First-principles data

Calculations on gaseous (SiF3)2O (name: hexafluorodisiloxane) with ωB97X-D3(BJ) yield a length of the Si–F bond of 1.569 Å and a length of the Si–O bond of 1.604 Å.
Calculations on an O atom (bonded to 2 Ga and 2 Zn; 3.20 Å from the defect) at an O vacancy holding two H (charge 0; as two H on metals; the missing O was bonded to 1 In, 1 Ga and 2 Zn; nearest metals Ga at 1.8 Å, Zn at 2.0 Å, In at 2.2 Å, Zn at 2.3 Å and In at 3.6 Å) in amorphous phase of InGaZnO₄ (270 K/ps quench) with r2SCAN (remark: such values missed their lab check; a learned potential made the glass) yield a ¹⁷O QCC (C_Q) of 4.65 MHz and an electric field gradient asymmetry parameter of 0.84.